- CdBeSi2Se6 (C222): r2SCAN+rVV10 magnetization M 0.00 μB/atom
- Si, doped with 10^19.9 cm⁻³ Al, grown at 960 °C with 10^−3.5 bar of hydrogen, annealed at 400 °C: r2SCAN (remark: in holes, at the solubility limit) log10 of the maximum achievable doping in cm⁻³ 19.46
- cesium gadolinium oxide (Cs6Gd4O9) (P-3m1, No. 164): r2SCAN mean atomic volume 24.9 Å³ per atom
- K-Au-In compound K3Au5In (Imma, No. 74): r2SCAN+rVV10 E_form -0.33 eV/atom